{"compound": "amorphous indium gallium zinc oxide with an atomic ratio of In:Ga:Zn = 2:3:1", "system": "In atom (bonded to 6 O; 3.48 Å from the defect) at interstitial H (charge +1; as a hydroxyl; nearest metals Ga at 2.4 Å, Ga at 2.5 Å, Ga at 3.2 Å, Ga at 3.2 Å and In at 3.5 Å)", "method": "HSE06 on r²SCAN geometries", "remark": "such values missed their lab check, which had only other elements; a learned potential made the glass; includes a lasting rearrangement of the glass; the sign means little, as η is near 1", "quadrupole coupling C_Q of ¹¹⁵In [MHz]": 165}
{"compound": "the aqueous cleavage of the Si-Si bond of SiH2-Si on an edge of a ten-atom cage cut from silicon and capped with H, as on a (100) face (a cluster model of silicon) by HF with H3O⁺", "system": "3 further explicit waters, etchant at 1 mol/L, its parts already together, an alternative to the lowest path found, associative path", "method": "ωB97M-V/SMD//B3LYP-D4", "remark": "this method missed its lab check", "Gibbs energy barrier at 25 °C (largest rise from the reactants or any minimum reached first) [kJ/mol]": 131.3}
{"compound": "cubic cobalt disilicide", "space_group": "Fm3̄m", "system": "substitutional vanadium on the Co site", "method": "r²SCAN", "remark": "not checked against measurements", "solution energy (against bulk V and bulk Co) [eV]": 2.14}
{"compound": "amorphous-phase HfF₄", "system": "ligand transfer F* + B(CH3)3 → CH3* + BF(CH3)2, which hands CH3 to a top Hf atom (originally bonded to 6 F), 1.39 nm² slab cell", "method": "r²SCAN+rVV10", "remark": "one site of one small amorphous model", "zero-point correction to the activation barrier (from the adsorbed state) [eV]": 0.01, "zero-point correction to the transition-state energy (relative to the separated reactants) [eV]": 0.06, "zero-point correction to the adsorption energy before reaction [eV]": 0.05, "zero-point correction to the reaction energy (from the separated reactants to the separated products) [eV]": -0.03}
{"compound": "wurtzite GaN", "space_group": "P63mc", "system": "Fe on Ga's site next to a vacancy of N, net spin 4 μB at charge 0 and 3 μB at charge -1", "method": "r²SCAN", "remark": "such values missed their lab check", "relaxation energy (charge 0, from the geometry of charge -1) [eV]": 0.71, "Huang Rhys factor (charge 0, from the geometry of charge -1)": 26, "effective phonon energy (charge 0, along the 0/-1 configuration coordinate) [meV]": 23, "relaxation energy (charge -1, from the geometry of charge 0) [eV]": 0.73, "Huang Rhys factor (charge -1, from the geometry of charge 0)": 23, "effective phonon energy (charge -1, along the 0/-1 configuration coordinate) [meV]": 28}
{"compound": "Cu diffusion along the Σ11 (113)[1-10] symmetric tilt grain boundary in fcc Rh", "method": "r²SCAN", "remark": "this method missed its lab check", "migration barrier of the pair of substitutional Cu and a vacancy on Rh sites (along [1-10]) [eV]": 0.89, "migration barrier of the pair of substitutional Cu and a vacancy on Rh sites (along [33-2]) [eV]": 1.56, "migration barrier of the Cu interstitial or interstitialcy (along [1-10]) [eV]": 1.80, "migration barrier of the Cu interstitial or interstitialcy (along [33-2]) [eV]": 1.80}
{"compound": "initially clean Cu(111) surface with O at a coverage of 9.1 × 10¹⁴ cm⁻²", "system": "recoil ejection of CuO from the surface, whole CuO group kicked away from the surface along its normal, ligands shared with neighbours included, 6 Cu-Cu, 1 Cu-O and 2 O-Cu surface bonds, Cu 0.75 Å below the topmost atom, 0.66 nm² slab cell at 0 K, single trajectory, 11.09 eV recoil", "method": "r²SCAN molecular dynamics", "remark": "may be off, as the trajectory didn't conserve energy well", "force pulling the CuO back (at 10.03 fs) [eV/Å]": 3.70, "force pulling the CuO back (at 21.1 fs) [eV/Å]": 3.72, "force pulling the CuO back (at 32.97 fs) [eV/Å]": 3.41, "force pulling the CuO back (at 48.4 fs) [eV/Å]": 3.05, "force pulling the CuO back (at 63.94 fs) [eV/Å]": 2.45, "force pulling the CuO back (at 81.58 fs) [eV/Å]": 1.49}
{"compound": "amorphous indium zinc oxide with an atomic In:Zn ratio of 1:1", "system": "O atom (bonded to 1 In and 2 Zn; to 2 In and 2 Zn without the defect; 3.05 Å from the defect) at an O vacancy (charge +2; the missing O was bonded to 2 In and 2 Zn; nearest metals Zn at 2.1 Å, In at 2.3 Å, Zn at 2.5 Å, In at 3.0 Å and In at 3.6 Å)", "method": "r²SCAN", "remark": "not checked against measurements; a learned potential made the glass; includes a lasting rearrangement of the glass; without the cell's charged background, about 0.2 eV higher per unit of positive charge; with the core hole its sign may differ", "initial-state O 1s binding-energy shift (relative to its element's mean in the defect-free film) [eV]": 0.53, "initial-state O 1s binding-energy shift (relative to the same atom without the defect) [eV]": 0.31}